amorphous In-Ga-Zn oxide (In:Ga:Zn = 3:1:1), O atom (bonded to 4 In; 3.18 Å from the defect) at an O vacancy (charge 0; the missing O was bonded to 3 In; nearest metals In at 1.7 Å, In at 1.8 Å, In at 2.2 Å, In at 3.2 Å and Ga at 3.6 Å)
functional: HSE06 on r2SCAN geometries
remark: such values missed their lab check; a learned potential made the glass
¹⁷O NMR quadrupolar coupling parameter C_Q: 1.79 MHz

amorphous Ga-Zn oxide (Ga:Zn = 5:1), O atom (bonded to 2 Ga and 1 Zn; 2.82 Å from the defect) at an O vacancy holding two H (charge 0; as two H on metals; the missing O was bonded to 3 Ga; nearest metals Ga at 1.6 Å, Ga at 2.0 Å, Ga at 2.1 Å, Ga at 3.5 Å and Ga at 3.5 Å)
functional: r²SCAN
remark: such values missed their lab check; a learned potential made the glass
¹⁷O NMR quadrupolar coupling parameter C_Q: 2.80 MHz
electric-field-gradient (EFG) asymmetry η: 0.02

amorphous multicomponent oxide with In, Ga and Zn cations in a mole ratio of 5:1:3, O atom (bonded to 1 Ga and 2 Zn at 1.83 to 1.93 Å), non-defective cell, melt-quench realization 3
functional: r2SCAN with semicore states
remark: such values missed their lab check; a learned potential made the glass
¹⁷O NMR quadrupolar coupling parameter C_Q: 4.34 MHz

amorphous In-Ga-O with In:Ga = 1:1, O atom (bonded to 2 In and 1 Ga; 3.12 Å from the defect) at interstitial H (charge -1; as H on metal; nearest metals Ga at 1.6 Å, Ga at 2.0 Å, Ga at 2.8 Å, In at 3.2 Å and In at 3.2 Å)
functional: LAK on r2SCAN geometries
remark: such values missed their lab check; a learned potential made the glass; usually not the lowest form at this charge
¹⁷O NMR quadrupolar coupling parameter C_Q: 5.62 MHz

amorphous multicomponent oxide with In, Ga and Zn cations in a mole ratio of 4:1:1, O atom (bonded to 4 In; 3.22 Å from the defect) at an O vacancy (charge 0; the missing O was bonded to 3 In and 1 Zn; nearest metals Zn at 1.9 Å, In at 2.0 Å, In at 2.1 Å, In at 2.3 Å and In at 3.7 Å)
functional: HSE06 on r2SCAN geometries
remark: such values missed their lab check; a learned potential made the glass; it may ionize in a larger cell
¹⁷O NMR quadrupolar coupling parameter C_Q: -1.22 MHz

amorphous In-Zn-O with In:Zn = 2:1, O atom (bonded to 4 In; 3.14 Å from the defect) at interstitial H (charge -1; as H on metal; nearest metals In at 1.8 Å, In at 2.1 Å, In at 2.7 Å, Zn at 3.1 Å and Zn at 3.4 Å)
functional: r²SCAN
remark: such values missed their lab check; a learned potential made the glass; usually not the lowest form at this charge
¹⁷O NMR quadrupolar coupling parameter C_Q: -1.75 MHz
electric-field-gradient (EFG) asymmetry η: 0.37

a-In2O3, O atom (bonded to 3 In; to 4 In without the defect; 3.76 Å from the defect) at interstitial H (charge +1; as a hydroxyl; nearest metals In at 2.6 Å, In at 2.6 Å, In at 2.7 Å, In at 3.1 Å and In at 3.3 Å)
functional: HSE06 on r2SCAN geometries
remark: such values missed their lab check; a learned potential made the glass
¹⁷O NMR quadrupolar coupling parameter C_Q: 5.06 MHz

low-density amorphous InGaZnO4 (5.53 g/cm³), O atom (bonded to 1 Ga and 2 Zn; 2.69 Å from the defect) at interstitial H (charge +1; as a hydroxyl; nearest metals Zn at 2.5 Å, Ga at 2.7 Å, In at 2.8 Å, Zn at 2.9 Å and Zn at 3.0 Å)
functional: HSE06 on r2SCAN geometries
remark: such values missed their lab check; a learned potential made the glass
¹⁷O NMR quadrupolar coupling parameter C_Q: 5.32 MHz

amorphous multicomponent oxide with In, Ga and Zn cations in a mole ratio of 1:1:2, O atom (bonded to 1 Ga and 3 Zn; to 1 Ga and 2 Zn without the defect; 2.42 Å from the defect) at interstitial H (charge -1; as H on metal; nearest metals Zn at 1.7 Å, Zn at 1.8 Å, Ga at 2.2 Å, Zn at 2.9 Å and Zn at 3.1 Å)
functional: LAK on r2SCAN geometries
remark: such values missed their lab check; a learned potential made the glass; usually not the lowest form at this charge; includes a lasting rearrangement of the glass
¹⁷O NMR quadrupolar coupling parameter C_Q: 2.10 MHz

amorphous In-Ga-Zn oxide (In:Ga:Zn = 3:2:1), O atom (bonded to 2 In and 1 Ga; 3.30 Å from the defect) at an O vacancy (charge +2; the missing O was bonded to 3 In and 1 Ga; nearest metals In at 2.1 Å, In at 2.5 Å, In at 2.5 Å, Ga at 2.8 Å and Ga at 3.7 Å)
functional: HSE06 on r2SCAN geometries
remark: such values missed their lab check; a learned potential made the glass
¹⁷O NMR quadrupolar coupling parameter C_Q: 6.41 MHz

amorphous multicomponent oxide with In, Ga and Zn cations in a mole ratio of 2:2:1, O atom (bonded to 2 In and 1 Ga; 3.15 Å from the defect) at interstitial H (charge -1; as H on metal; nearest metals In at 1.9 Å, In at 1.9 Å, Zn at 3.0 Å, Ga at 3.3 Å and In at 3.4 Å)
functional: HSE06 on r2SCAN geometries
remark: such values missed their lab check; a learned potential made the glass; usually not the lowest form at this charge
¹⁷O NMR quadrupolar coupling parameter C_Q: 2.92 MHz

amorphous In-Ga-O with In:Ga = 1:2, O atom (neighbours Ga at 1.81 Å (which has 4 O), Ga at 1.89 Å (6 O), In at 2.03 Å (5 O); 2.52 Å from the defect) at an O vacancy (charge 0; the missing O was bonded to 2 In and 2 Ga; nearest metals Ga at 1.8 Å, In at 1.8 Å, Ga at 2.2 Å, In at 2.8 Å and Ga at 3.5 Å)
functional: LAK on r2SCAN geometries
remark: such values missed their lab check; a learned potential made the glass; includes a lasting rearrangement of the glass
¹⁷O NMR quadrupolar coupling parameter C_Q: 4.90 MHz
electric-field-gradient (EFG) asymmetry η: 0.10

amorphous multicomponent oxide with In, Ga and Zn cations in a mole ratio of 1:3:2, O atom (bonded to 1 In, 1 Ga and 2 Zn at 1.98 to 2.07 Å), non-defective cell, melt-quench realization 7
functional: r2SCAN with semicore states
remark: such values missed their lab check; a learned potential made the glass; the sign means little, as η is near 1
¹⁷O NMR quadrupolar coupling parameter C_Q: -1.83 MHz

amorphous multicomponent oxide with In, Ga and Zn cations in a mole ratio of 5:1:6, O atom (bonded to 2 In, 1 Ga and 1 Zn; 3.03 Å from the defect) at an O vacancy holding two H (charge +2; as one H on metal and a hydroxyl; the missing O was bonded to 3 In; nearest metals In at 2.0 Å, In at 2.3 Å, In at 2.6 Å, In at 2.9 Å and In at 3.3 Å)
functional: r²SCAN
remark: such values missed their lab check; a learned potential made the glass
¹⁷O NMR quadrupolar coupling parameter C_Q: -1.27 MHz
electric-field-gradient (EFG) asymmetry η: 0.77

amorphous multicomponent oxide with In, Ga and Zn cations in a mole ratio of 10:1:1, O atom (bonded to 2 In and 1 Ga; 2.70 Å from the defect) at interstitial H (charge +1; as a hydroxyl; nearest metals In at 2.6 Å, In at 2.7 Å, In at 2.7 Å, Ga at 2.9 Å and In at 3.0 Å)
functional: r²SCAN
remark: such values missed their lab check; a learned potential made the glass
¹⁷O NMR quadrupolar coupling parameter C_Q: 6.49 MHz
electric-field-gradient (EFG) asymmetry η: 0.39

amorphous Ga-Zn-O with Ga:Zn = 2:1, O atom (bonded to 3 Ga; 3.96 Å from the defect) at an O vacancy holding one H (charge -1; as H on metal; the missing O was bonded to 3 Ga; nearest metals Ga at 1.9 Å, Ga at 1.9 Å, Ga at 2.3 Å, Zn at 3.2 Å and Ga at 3.3 Å)
functional: HSE06 on r2SCAN geometries
remark: such values missed their lab check; a learned potential made the glass; metals trap two of the electrons, and in HSE06 such forms are almost never as stable as charge +1
¹⁷O NMR quadrupolar coupling parameter C_Q: 6.09 MHz

amorphous In-Ga-Zn oxide (In:Ga:Zn = 2:3:1), O atom (bonded to 1 In, 1 Ga and 1 Zn at 1.86 to 2.04 Å), defect-free, quenched sample 2
functional: r2SCAN with semicore states
remark: such values missed their lab check; a learned potential made the glass
¹⁷O NMR quadrupolar coupling parameter C_Q: 4.91 MHz

amorphous Ga-Zn-O with Ga:Zn = 1:5, O atom (bonded to 1 Ga and 3 Zn at 1.91 to 2.08 Å), non-defective cell, melt-quench realization 1
functional: r²SCAN
remark: such values missed their lab check; a learned potential made the glass
¹⁷O NMR quadrupolar coupling parameter C_Q: 2.07 MHz
electric-field-gradient (EFG) asymmetry η: 0.78

amorphous multicomponent oxide with In, Ga and Zn cations in a mole ratio of 1:3:6, O atom (of a hydroxyl; neighbours Ga at 1.99 Å (which has 4 O), Zn at 2.03 Å (4 O), Zn at 2.15 Å (4 O); H at 0.969 Å; 0.97 Å from the defect) at interstitial H (charge +1; as a hydroxyl; nearest metals Ga at 2.4 Å, Zn at 2.4 Å, Zn at 2.6 Å, Ga at 3.2 Å and Zn at 3.4 Å)
functional: r²SCAN
remark: such values missed their lab check; a learned potential made the glass
¹⁷O NMR quadrupolar coupling parameter C_Q: -6.30 MHz
electric-field-gradient (EFG) asymmetry η: 0.37

amorphous multicomponent oxide with In, Ga and Zn cations in a mole ratio of 4:2:3, O atom (bonded to 1 In, 2 Ga and 1 Zn at 1.88 to 2.18 Å), non-defective cell, melt-quench realization 3
functional: r²SCAN
remark: such values missed their lab check; a learned potential made the glass
¹⁷O NMR quadrupolar coupling parameter C_Q: 2.92 MHz
electric-field-gradient (EFG) asymmetry η: 0.20

amorphous multicomponent oxide with In, Ga and Zn cations in a mole ratio of 1:4:1, O atom (bonded to 3 Ga at 1.86 to 1.90 Å), non-defective cell, melt-quench realization 1
functional: r2SCAN with semicore states
remark: such values missed their lab check; a learned potential made the glass
¹⁷O NMR quadrupolar coupling parameter C_Q: 5.27 MHz

amorphous multicomponent oxide with In, Ga and Zn cations in a mole ratio of 1:2:1, O atom (bonded to 2 In and 1 Zn at 1.91 to 2.09 Å), non-defective cell, melt-quench realization 4
functional: r²SCAN
remark: such values missed their lab check; a learned potential made the glass
¹⁷O NMR quadrupolar coupling parameter C_Q: 5.81 MHz
electric-field-gradient (EFG) asymmetry η: 0.15

amorphous In-Zn-O with In:Zn = 1:1, O atom (bonded to 1 In and 3 Zn at 2.00 to 2.08 Å), non-defective cell, melt-quench realization 4
functional: r2SCAN with semicore states
remark: such values missed their lab check; a learned potential made the glass
¹⁷O NMR quadrupolar coupling parameter C_Q: 3.47 MHz

amorphous In-Ga-O with In:Ga = 3:1, O atom (bonded to 1 In and 2 Ga at 1.82 to 2.08 Å), non-defective cell, melt-quench realization 4
functional: LAK on r2SCAN geometries
remark: such values missed their lab check; a learned potential made the glass
¹⁷O NMR quadrupolar coupling parameter C_Q: 4.74 MHz